- tetragonal ZnSnP₂ (110)/tetragonal CuInSe₂ (110) heterostructure: HSE06 (remark: not checked against measurements) valence band lineup (ZnSnP₂ measured from CuInSe₂) -0.13 eV, conduction band lineup (ZnSnP₂ measured from CuInSe₂) 0.85 eV
- hexagonal WS₂ (0001)/orthorhombic Ca₃GeO (011) heterostructure: r2SCAN+rVV10 with HSE06 band edges valence band lineup (WS₂ measured from Ca₃GeO) -1.08 eV, conduction band lineup (WS₂ measured from Ca₃GeO) -0.18 eV
- rhombohedral MnTiO₃ (01-12)/hexagonal AlN (11-20) heterostructure: r2SCAN+rVV10 with HSE06 band edges valence band lineup (MnTiO₃ measured from AlN) 0.69 eV, conduction band lineup (MnTiO₃ measured from AlN) -1.59 eV
- trigonal SnSe₂ (0001)/rhombohedral MoS₂ (0001) heterostructure: r2SCAN+rVV10 with HSE06 band edges valence band lineup (SnSe₂ measured from MoS₂) -0.60 eV, conduction band lineup (SnSe₂ measured from MoS₂) -0.75 eV
- R3m InSe(0001) on Fm-3m SrO(100): r2SCAN+rVV10 with HSE06 band edges valence band lineup (InSe measured from SrO) -0.11 eV, conduction band lineup (InSe measured from SrO) -3.76 eV
- tetragonal MgSiAs₂ (001)/cubic InP (100) heterostructure, coincidence cell 2: r2SCAN+rVV10 (remark: not checked against measurements) valence band lineup (MgSiAs₂ measured from InP) 0.07 eV, conduction band lineup (MgSiAs₂ measured from InP) 0.46 eV
- cubic CuCl (111)A/trigonal SnSe₂ (0001) heterostructure: r2SCAN+rVV10 with HSE06 band edges valence band lineup (CuCl measured from SnSe₂) 0.17 eV, conduction band lineup (CuCl measured from SnSe₂) 1.27 eV
- F-43m BeTe(111)B on Pnma BaSi2O5(100): r2SCAN+rVV10 with HSE06 band edges valence band lineup (BeTe measured from BaSi₂O₅) 3.80 eV, conduction band lineup (BeTe measured from BaSi₂O₅) -0.49 eV
- SiO₂ (100) [P4₃2₁2]/trigonal Ge₂Sb₂Te₅ (0001) heterostructure: r2SCAN+rVV10 with HSE06 band edges valence band lineup (SiO₂ measured from Ge₂Sb₂Te₅) -3.55 eV, conduction band lineup (SiO₂ measured from Ge₂Sb₂Te₅) 3.71 eV
- orthorhombic LaFeO₃ (110)/orthorhombic AlInN₂ (010) [wurtzite (10-10)] heterostructure: r2SCAN+rVV10 with HSE06 band edges valence band lineup (LaFeO₃ measured from AlInN₂) -0.59 eV, conduction band lineup (LaFeO₃ measured from AlInN₂) 0.56 eV
- P63/mmc MnTe(0001) on Cmc21 Ag5SbS4(110): r2SCAN+rVV10 with HSE06 band edges valence band lineup (MnTe measured from Ag₅SbS₄) 1.58 eV, conduction band lineup (MnTe measured from Ag₅SbS₄) 1.16 eV
- TiO₂ (101) [I4₁/amd]/trigonal SrMg₂N₂ (0001) heterostructure: r2SCAN+rVV10 with HSE06 band edges valence band lineup (TiO₂ measured from SrMg₂N₂) -3.00 eV, conduction band lineup (TiO₂ measured from SrMg₂N₂) -2.35 eV